{"compound": "LaIr3", "space_group": "R-3m", "method": "BEEF-vdW, with its ensemble's spread", "formation energy [eV per atom]": -0.54}